Calculated properties

wilhelmkleinite (ZnFe2(AsO4)2(OH)2) by r2SCAN+U and HSE06 → max. polar LO freq. 3513 cm⁻¹
BaMoF7 (P21/m) by r2SCAN+U (remark: has imaginary modes) → frequency of the most unstable phonon mode -68 cm⁻¹, phonon cut-off frequency ν_max 662 cm⁻¹, frequency of the uppermost LO branch as q → 0 662 cm⁻¹
NiSO4 (Cmcm), temperature: 300 K by r2SCAN+U → lattice contribution to the thermal conductivity along a within one grain of size 100 nm 9.5 W/m·K, lattice thermal conductivity κL of an individual 100 nm crystallite along the b axis 5.8 W/m·K, lattice thermal conductivity along the c axis within a single 100 nm grain 6.8 W/m·K
SrRu2B2 (I4/mmm) by r²SCAN → plasma energy ħω_p along a 3.0 eV, c-axis plasma frequency 1.0 eV